Simulation summary

AM05 predicts that tetragonal Be<sub>12</sub>Pt (I4/mmm) has a N(E) within ~0.4 eV of E<sub>F</sub> of 0.148 states/eV per atom.